At the r2SCAN+rVV10 level, Mo$_{2}$C(010) with a Nb$_{5}$Si$_{3}$(110) overlayer shows a work of separation of 5.53 J/m², a shortest distance across of 2.18 Å and a contact potential of -0.366 eV.
At the r2SCAN+rVV10 with HSE06 band edges level, CaTiO$_{3}$(010) deposited on BaO(100) shows a valence offset (film less substrate) of -0.587 eV and a conduction offset (film less substrate) of 0.113 eV.
At the r2SCAN+rVV10 with HSE06 band edges level, ZnTe(100) deposited on PbZrO$_{3}$(001) shows a valence offset (film less substrate) of 1.56 eV and a conduction offset (film less substrate) of 0.0576 eV.
At the r2SCAN+rVV10 level, C2/c Y2SiO5(11-1) on R-3c Al2O3(0001) shows a work of separation of 1.94 J/m², a shortest distance across of 1.72 Å and an interface dipole of -0.634 eV.
At the r2SCAN+rVV10 with HSE06 band edges level, Fd-3m LiZn(110) on Ia-3 Y2O3(110) (remark: this method failed a lab check: a barrier's change between two metals on one substrate) shows an electron barrier of 1.60 eV and a hole barrier of 4.08 eV.
At the r2SCAN+rVV10 with HSE06 band edges level, MnPS$_{3}$(001) deposited on MgSiN$_{2}$(120) shows a valence offset (film less substrate) of 0.603 eV and a conduction offset (film less substrate) of -2.00 eV.
According to r²SCAN, AlCr/a-HfSiO$_{4}$ (remark: a learned potential made the glass; this method failed a lab check: effective work function on HfO₂) has an effective work function of 3.88 eV.
At the r2SCAN+rVV10 level, I4/mmm CaO2(001) on P63/mmc WSe2(0001) shows a work of separation of 0.359 J/m², a shortest distance across of 2.96 Å and an interface dipole of -0.183 eV.
At the r2SCAN with HSE06 band edges level, CoTa/a-HfO$_{2}$ (remark: a learned potential made the glass; doubtful) shows a hole barrier of 3.97 eV.
According to r2SCAN+rVV10, α-W(110) with a TiSi$_{2}$(010) [Cmcm] overlayer, lattice match 2 has a work of separation of 5.21 J/m², a shortest distance across of 2.46 Å and a contact potential of -0.712 eV.
According to r2SCAN+rVV10, I4/mcm Nb5Ge3(110) on F-43m AlSb(110) (remark: this method failed a lab check: work of separation) has a work of separation of 2.29 J/m².
At the r2SCAN+rVV10 level, AlInAs$_{2}$(001) [zincblende (100)] with a WC(10$\bar{1}$0) overlayer, lattice match 3 (remark: this method failed a lab check: work of separation) shows a work of separation of 0.818 J/m².
According to r2SCAN+rVV10 with HSE06 band edges, AlSb(110) deposited on AuI(001), lattice match 2 has a valence offset (film less substrate) of 0.228 eV and a conduction offset (film less substrate) of -0.319 eV.
According to r2SCAN+rVV10 with HSE06 band edges, the interface between Co(0001) and baddeleyite-structured ZrO$_{2}$($\bar{1}$11) has an electron barrier of 1.58 eV.
According to r2SCAN+rVV10, Fm-3m TiN(100) on Pnma SrGd2O4(100) has a shortest distance across of 1.97 Å and an interface dipole of 1.56 eV.
According to r2SCAN+rVV10 with HSE06 band edges, SrCaSn(100) deposited on CuBSe$_{2}$(103) has a valence offset (film less substrate) of 0.832 eV and a conduction offset (film less substrate) of -0.893 eV.
At the r2SCAN+rVV10 level, I4/mcm Co2B(110) on I4/mmm La2BiO2(101) shows a work of separation of 2.42 J/m², a shortest distance across of 2.06 Å and a contact potential of 1.39 eV.
According to r2SCAN+rVV10 with HSE06 band edges, the Pb(100)–monolayer BiOBr interface (remark: this method failed a lab check: a barrier's change between two contacts, against spectra) has an electron barrier of -0.363 eV and a hole barrier of 3.47 eV.
According to r2SCAN+rVV10 with HSE06 band edges, Fm-3m Au(100) on R-3m Ba2NF(10-14) (remark: this method failed a lab check: a barrier's change between two metals on one substrate) has an electron barrier of 1.09 eV and a hole barrier of 0.753 eV.
At the r²SCAN level, Mn5B3 in I4/mcm shows a density of 6.97 g/cm³, an energy above competing phases of 43 meV/atom, a cohesive energy of 4.64 eV/atom and a states at Fermi level of 0.40 per eV per atom.
According to r2SCAN+rVV10, the Fe(100)–monolayer α-In$_{2}$Se$_{3}$ (octahedral In down) interface (remark: the sheet didn't stay whole) has a unrelaxed work of separation of 4.13 J/m², a spacing of 1.69 Å, a work function of the contact of 3.83 eV and a change of vacuum level on adding the sheet of 1.29 eV.
At the r2SCAN+rVV10 level, Pm-3m PdCu3(100) on R-3m LaCuO2(01-12) shows a shortest distance across of 1.98 Å and an interface dipole of 1.81 eV.
According to r2SCAN+rVV10 with HSE06 band edges, cubic PbTiO$_{3}$(100) deposited on AlAs(100) has a valence offset (film less substrate) of -2.09 eV and a conduction offset (film less substrate) of -1.36 eV.
According to r2SCAN+rVV10, Ga$_{3}$PO$_{7}$(11$\bar{2}$0) with an Al(111) overlayer has a shortest distance across of 1.77 Å.